First-principles data

| Compound | System | Theory | Remark | 0/-1 CTL relative to the In0.5Ga0.5As VBM [eV] |
|---|---|---|---|---|
| Ga dangling bond (backed by two As and one O) with added O near the interface of Al2O3 on cation-terminated In0.5Ga0.5As(001) | 0.4 Å into the In0.5Ga0.5As from interface 1, the upper cation-terminated (001) face of In0.5Ga0.5As against Al2O3 | HSE06 hybrid DFT | one site in one model; one charge is only metastable; a lower structure may be missing; the passivant also bonds to other atoms; includes a wider rearrangement of the stack; this method missed its lab check | -0.18 |